Calculated properties

| Formula | Case | Theory | Remark | Result |
|---|---|---|---|---|
| an antiparallel bilayer of CdI2-type ZnCl2 on PtS2 in AbC AcB stacking | sites lettered from the bottom, anions in capitals, strained to a common lattice | optB86b-vdW | not checked against measurements | E_v vs. top-surface vacuum level -6.284 eV; E_CBM − E_vac (top side) -4.534 eV |
| an antiparallel bilayer of GaSe-type AlSe on PtSe2 in AbC AccA stacking | sites lettered from the bottom, anions in capitals, strained to a common lattice | optB86b-vdW | not checked against measurements | E_v vs. top-surface vacuum level -5.413 eV; E_CBM − E_vac (top side) -4.220 eV |
| 3-layer stack of α-In2Se3 (fourfold side down) in AbBcA CaAbC BcCaB stacking | site order: bottom to top, uppercase = anion | rev-vdW-DF2 with spin-orbit coupling | not checked against measurements; rough, as the gap is nearly or fully closed | VB maximum at 0.30 of the Γ-to-M segment (upper vacuum level set to zero) -6.458 eV; layer 1 character of the valence-band maximum (bottom layer = 1) 0.00 %; layer 2 character of the valence-band maximum (bottom layer = 1) 0.00 %; layer 3 character of the valence-band maximum (bottom layer = 1) 100 %; CBM at 0.15 of Γ→K vs. vacuum (top surface) -6.518 eV; layer-projected weight of the conduction band minimum (CBM) on layer 1 from the bottom 23 % |
| ZrSSe-on-GaSe bilayer, AbbA BaC stacked, with the ZrSSe layer ordered Se-Zr-S upward | stacking notation starts at the bottom, capitals mark anions, common in-plane lattice imposed on the layers | rev-vdW-DF2 with spin-orbit coupling | not checked against measurements | valence band edge E_v relative to the upper vacuum level (at fractional position 0.14 along the line from Γ to K) -5.848 eV; layer 1 character of the valence-band maximum (bottom layer = 1) 82 %; layer 2 character of the valence-band maximum (bottom layer = 1) 18 %; CBM at M vs. vacuum (top surface) -5.295 eV; layer-projected weight of the conduction band minimum (CBM) on layer 1 from the bottom 1 %; layer-projected weight of the conduction band minimum (CBM) on layer 2 from the bottom 99 % |
| a parallel bilayer of CdI2-type ZnBr2 on PtSe2 in AbC BcA stacking | sites lettered from the bottom, anions in capitals, strained to a common lattice | rev-vdW-DF2 with spin-orbit coupling | not checked against measurements | valence band maximum at the Γ point with respect to the top-surface vacuum level -5.535 eV; layer 1 character of the valence-band maximum (bottom layer = 1) 100 %; layer 2 character of the valence-band maximum (bottom layer = 1) 0.00 %; conduction band minimum (CBM) relative to the top-side vacuum level, at 0.44 of the way from Γ to M -4.385 eV; layer-projected weight of the conduction band minimum (CBM) on layer 1 from the bottom 97 %; layer-projected weight of the conduction band minimum (CBM) on layer 2 from the bottom 3 % |
| bilayer of GaSe-type Ga2SSe (S-Ga-Ga-Se from the bottom) on PtSe2 in AbC AccA stacking | stacking notation starts at the bottom, capitals mark anions, common in-plane lattice imposed on the layers | LDA | not checked against measurements | E_v vs. top-surface vacuum level -5.264 eV; E_CBM − E_vac (top side) -4.061 eV |
| GaSe-type In2SeTe homobilayer with Te-terminated inner faces and Se-terminated outer faces in AbbA BaaB stacking, In pairs in the middle of each layer | site order: bottom to top, uppercase = anion | rev-vdW-DF2 | not checked against measurements | E_v vs. top-surface vacuum level -5.695 eV; E_CBM − E_vac (top side) -4.937 eV |
| monolayer MgCl2 on monolayer PtSe2 in antiparallel AbC AcB stacking | stacking notation starts at the bottom, capitals mark anions, common in-plane lattice imposed on the layers | LDA | not checked against measurements | E_v vs. top-surface vacuum level -5.588 eV; E_CBM − E_vac (top side) -4.244 eV |
| vdW bilayer of In2S3 with α-In2Se3-type layers stacked AcBbA BcCaB and their four-coordinate sides in contact | compressive normal stress of 8 GPa across the layers, letters run bottom to top, capital letters denote anions | r2SCAN+rVV10 | not checked against measurements; a layer's own planes slip at some shifts, so it may keep its form only by symmetry | VB maximum at 0.33 of the Γ-to-M segment (upper vacuum level set to zero) -7.445 eV; layer 1 character of the valence-band maximum (bottom layer = 1) 100 %; layer 2 character of the valence-band maximum (bottom layer = 1) 0.00 %; E_CBM(Γ) − E_vac (top side) -6.006 eV; layer-projected weight of the conduction band minimum (CBM) on layer 1 from the bottom 41 %; layer-projected weight of the conduction band minimum (CBM) on layer 2 from the bottom 59 % |
| bilayer of SnSSe (S-Sn-Se from the bottom) in AbC BaC stacking | site order: bottom to top, uppercase = anion | r2SCAN+rVV10 | not checked against measurements | VB maximum at 0.04 of the Γ-to-M segment (upper vacuum level set to zero) -6.158 eV; layer 1 character of the valence-band maximum (bottom layer = 1) 99 %; layer 2 character of the valence-band maximum (bottom layer = 1) 1 %; CBM at M vs. vacuum (top surface) -5.077 eV; layer-projected weight of the conduction band minimum (CBM) on layer 1 from the bottom 18 %; layer-projected weight of the conduction band minimum (CBM) on layer 2 from the bottom 82 % |
| bilayer of α-In2Se3-type In2Te3 (fourfold side down) in AbBcA CbBaC stacking | site order: bottom to top, uppercase = anion | LDA | not checked against measurements; rough, as the gap is nearly or fully closed; a layer's own planes slip at some shifts, so it may keep its form only by symmetry | E_v vs. top-surface vacuum level -5.619 eV; E_CBM − E_vac (top side) -5.579 eV |
| a bilayer of MoSSe (S-Mo-Se from the bottom) on MoSSe (Se-Mo-S from the bottom) in AbA BcB stacking | under a vertical pressure of 1 GPa, sites lettered from the bottom, anions in capitals | optB86b-vdW | not checked against measurements | E_v vs. top-surface vacuum level -4.761 eV; E_CBM − E_vac (top side) -3.919 eV |